DFT results

ruthenium zinc boride RuZnB4 [Pmm2, #25], (110) surface, film 9.8 angstroms in thickness
functional: PBEsol
remark: doubtful: it includes the strain energy of another functional's geometry
surface energy: 1.62 J/m2